Simulation summary

Ga2 Sr1 Te4 (Cccm) by PET-OMat-S (machine-learned potential) => formation energy from the elements -0.75 eV per atom
Ba1 Ir1 O6 Rh1 (P312), uniaxial strain ∥ [0001]: +1%, transverse dimensions constant by r2SCAN => ⟨dNN⟩ 2.019 Å, shortest Ir–X distance (X in the first shell) 1.929 Å, first-shell Ir bond distance (max.) 1.929 Å